Calculated properties

| Formula | Symmetry | Case | Functional | Result |
|---|---|---|---|---|
| Ta4NiAl11 | No. 21 | - | DFT-LDA | V/N 15.0 Å^3/atom |
| NbWMo2S8 | No. 156 | under biaxial strain of +1.5% in the (0001) plane | PBE+D3(BJ) | strain perpendicular to the (0001) plane -0.432 % |
| Fe3O5 | No. 38 | - | DFT (PBE) | cell length a 9.816 Å; cell length b 3.700 Å; unit-cell edge length c 9.656 Å; ρ 4.688 g cm⁻³; average nearest-neighbour interatomic distance 1.882 Å; d_min(O–first shell) 1.822 Å |
| In3As2Sb | No. 156 | - | DFT (PBEsol) | formation energy -0.13 eV per atom |